{"compound": "VPtSe3Te", "space_group": "Cm, monoclinic", "system": "(100) plane strained biaxially by +1%", "method": "r²SCAN+D3(BJ)", "lattice constant a [Å]": 13.03, "b-axis lattice constant [Å]": 3.712, "lattice constant c [Å]": 6.109, "ρ [g/cm3]": 7.588, "avg. NN distance r_NN [Å]": 2.492, "minimum distance from Te to its nearest neighbors [Å]": 2.635}
{"compound": "A15 V3Sn", "space_group": "Pm-3n, cubic", "system": "(111) plane strained biaxially by -0.5%", "method": "DFT-r2SCAN", "lattice constant a [Å]": 4.932, "ρ [g/cm3]": 7.516, "avg. NN distance r_NN [Å]": 2.539, "minimum distance from V to its nearest neighbors [Å]": 2.466, "longest V–neighbour distance in the first coordination sphere [Å]": 3.053, "lattice strain perpendicular to the (111) planes [%]": 0.824, "expt.": "unstrained V3Sn (A15, Pm-3n): a = 4.984 Å"}
{"compound": "TaTi3P4", "space_group": "C2", "system": "at 8 GPa", "method": "DFT-r2SCAN", "lattice constant a [Å]": 4.616, "b-axis lattice constant [Å]": 11.19, "lattice constant c [Å]": 4.614, "ρ [g/cm3]": 6.250, "avg. NN distance r_NN [Å]": 2.459, "minimum distance from P to its nearest neighbors [Å]": 2.456}
{"compound": "BaLaAuTe3", "space_group": "Cmcm, orthorhombic", "method": "DFT-PBEsol", "lattice constant a [Å]": 4.506, "b-axis lattice constant [Å]": 14.86, "lattice constant c [Å]": 11.63, "ρ [g/cm3]": 7.303, "avg. NN distance r_NN [Å]": 2.946}
{"compound": "TiMoReS6", "space_group": "Cm, monoclinic", "method": "r²SCAN+rVV10", "lattice constant a [Å]": 15.33, "b-axis lattice constant [Å]": 3.196, "lattice constant c [Å]": 7.116, "ρ [g/cm3]": 5.333, "avg. NN distance r_NN [Å]": 2.390, "angle between the a and c axes of the conventional cell [°]": 111.1}
{"compound": "Pt5NiGeSi2", "space_group": "I-4m2", "method": "DFT-r2SCAN", "lattice constant a [Å]": 3.913, "lattice constant c [Å]": 18.12, "ρ [g/cm3]": 13.93, "avg. NN distance r_NN [Å]": 2.441}
{"compound": "BaPbHgO2Br2", "space_group": "Cm, monoclinic", "method": "DFT-r2SCAN", "lattice constant a [Å]": 12.02, "b-axis lattice constant [Å]": 4.152, "lattice constant c [Å]": 8.374, "ρ [g/cm3]": 6.919, "avg. NN distance r_NN [Å]": 2.508, "angle between the a and c axes of the conventional cell [°]": 122.2}
{"compound": "C12H4Br4O2", "space_group": "P21/c, monoclinic", "system": "pressurized to 6 GPa", "method": "r²SCAN+D3(BJ)", "lattice constant a [Å]": 4.278, "b-axis lattice constant [Å]": 10.32, "lattice constant c [Å]": 12.07, "ρ [g/cm3]": 3.223, "avg. NN distance r_NN [Å]": 1.326, "minimum distance from C to its nearest neighbors [Å]": 1.077}